DFT results

Within r2SCAN, HfZr2N (C2221) is found to have a volume of 18.0 Å³ per atom.

Within r2SCAN with HSE06 band edges, the GdSi2/SiGe (001) interface (remark: 4f levels left out) is found to have an electron barrier of 0.614 eV and a hole barrier of 0.420 eV.

Within HSE06 + spin-orbit coupling, the MgS/InGaAs (In fraction 0.125) heterojunction on Ge(110) (remark: this method failed a lab check: barrier for electrons) is found to have an electron barrier from the first layer into the second of -0.686 eV.

Within r2SCAN+rVV10, cubic RuTe2 (100) covered by orthorhombic AuSn4 (010) is found to have a shortest distance across of 2.67 Å and an interface dipole of -0.512 eV.

Within r2SCAN+rVV10, hexagonal CdS (10-10) covered by D0a Cu3Al (001) is found to have a shortest distance across of 2.32 Å and an interface dipole of -0.0328 eV.

hexagonal Ru (10-11) covered by tetragonal TiAl3 (112) was studied in r2SCAN+rVV10, where its work of separation equals 5.28 J/m², its shortest distance across equals 2.47 Å and its contact potential equals -0.778 eV.

Within r2SCAN+rVV10 with HSE06 band edges, a cubic Cu3NbS4 (110)/rhombohedral BaTiO3 (11-20) heterostructure is found to have a valence offset (film less substrate) of 2.22 eV and a conduction offset (film less substrate) of 1.13 eV.

cubic BaSe (100) covered by tetragonal Ba4Sb2O (001) was studied in r2SCAN+rVV10, where its work of separation equals 0.386 J/m², its shortest distance across equals 3.43 Å and its interface dipole equals 0.0530 eV.

tetragonal GeO2 (101) covered by orthorhombic Ca2SnO4 (111), fit 2 was studied in r2SCAN+rVV10, where its work of separation equals 1.58 J/m², its shortest distance across equals 1.76 Å and its interface dipole equals -2.47 eV.

Within r2SCAN+rVV10, cubic CaO (100) covered by hexagonal Pd2Ge (10-11) is found to have a shortest distance across of 2.16 Å and an interface dipole of 1.65 eV.

cubic Laves phase LuIr2 (111) covered by hexagonal Nb2GaC (0001) was studied in r2SCAN+rVV10, where its work of separation equals 5.62 J/m², its shortest distance across equals 2.69 Å and its contact potential equals -0.626 eV.

Within r2SCAN+rVV10, orthorhombic TiSi (110) covered by tetragonal Hf3Ge2 (110) is found to have a work of separation of 3.40 J/m², a shortest distance across of 2.37 Å and a contact potential of 0.343 eV.

Within r2SCAN, the Mg/InP (110) interface is found to have an interface energy of -0.492 J/m².

Within r2SCAN+rVV10, cubic BaSnO3 (100) covered by orthorhombic LaAsTe (001) is found to have a work of separation of 1.82 J/m², a shortest distance across of 2.51 Å and an interface dipole of 0.411 eV.

monoclinic HfO2 (10-1) covered by face-centered cubic Rh (100) was studied in r2SCAN+rVV10 (remark: this method failed a lab check: work of separation), where its work of separation equals 1.64 J/m².

Within r2SCAN+rVV10, a bilayer with HfSe3 on top of GeBi2Te4 is found to have a binding energy of 15.5 meV/Å², a spacing of 3.62 Å and an interface dipole of -0.0436 eV.

an orthorhombic Ca2SiO4 (010)/hexagonal ZnO (11-20) heterostructure, fit 2 was studied in r2SCAN+rVV10 with HSE06 band edges, where its valence offset (film less substrate) equals -0.194 eV and its conduction offset (film less substrate) equals 3.21 eV.

the β-Ga2O3/β-Al1.25In0.5Ga0.25O3 heterojunction on β-Al1.25In0.5Ga0.25O3(010) was studied in a dielectric-dependent hybrid + spin-orbit coupling, where its electron barrier from the first layer into the second equals 0.444 eV, its calculated first layer's gap equals 5.00 eV and its calculated second layer's gap equals 5.59 eV.

cubic AlAs (110) covered by hexagonal HfB2 (10-11) was studied in r2SCAN+rVV10 (remark: this method failed a lab check: work of separation), where its work of separation equals 1.84 J/m².

CrNi8 (I4/mmm) was studied in r2SCAN+rVV10, where its energy of formation equals 0.03 eV per atom.

CuGa3As2Te2 (P-4m2) was studied in r2SCAN, where its strain at the best match to InP(001) that keeps its symmetry equals 1.6 %, its smallest cell that fits InP(001) within 2% equals 17 Å², its strain at the best simple match to InP(001) that keeps its symmetry equals 1.6 % and its strain at the best simple match to InP(001) equals 1.6 %.

Within r2SCAN, CdGaON (Pca21) is found to have a volume of 13.4 Å³ per atom.

Fm-3m Cu(110) on Pnma LaLuO3(111) was studied in r2SCAN+rVV10 (remark: this method failed a lab check: work of separation), where its work of separation equals 1.34 J/m².

Within HSE06 + spin-orbit coupling, the AlGaN (Al fraction 0.0625)/AlGaN (Al fraction 0.25) heterojunction on GaN(0001) is found to have an electron barrier from the first layer into the second of 0.214 eV, a calculated first layer's gap of 3.35 eV and a calculated second layer's gap of 3.68 eV.

Fm-3m Ag(111) on P63/mmc WB2(10-12) was studied in r2SCAN+rVV10, where its work of separation equals 2.33 J/m², its shortest distance across equals 2.24 Å and its contact potential equals -0.307 eV.

Tl (0001) in contact with β-gallia-structured Ga2O3 (100) was studied in r2SCAN+rVV10 (remark: this method failed a lab check: a work of adhesion's change between two substrates), where its work of separation equals 0.540 J/m², its work of adhesion (at most twice the metal's surface energy) equals 0.538 J/m² and its contact angle equals 81.5 degrees.

Within r2SCAN+rVV10, hexagonal Nb3Te4 (10-10) covered by B2 LiTl (100) is found to have a work of separation of 1.11 J/m² and a shortest distance across of 2.59 Å.

Within r2SCAN+rVV10, F-43m InP(110) on I4/mmm Ba2HfS4(001) is found to have a work of separation of 0.456 J/m², a shortest distance across of 2.60 Å and an interface dipole of 1.52 eV.

Within r2SCAN+rVV10, orthorhombic PbBi2S4 (001) covered by face-centered cubic Au (110) (remark: this method failed a lab check: work of separation) is found to have a work of separation of 1.07 J/m².

Within r2SCAN+rVV10, P4/nmm TaMoN(001) on R-3m Bi2Se3(0001) is found to have a shortest distance across of 2.90 Å and an interface dipole of -1.86 eV.

Within r2SCAN+rVV10 with HSE06 band edges, Ag (111) in contact with TiO2-terminated SrTiO3 (001) is found to have an electron barrier of 0.263 eV.

Within r2SCAN+rVV10, the 1L-BiOCl/Sc (0001) interface (remark: the sheet didn't stay whole) is found to have a unrelaxed work of separation of 5.07 J/m², a spacing of 1.81 Å, a work function of the contact of 3.67 eV and a change of vacuum level on adding the sheet of 1.09 eV.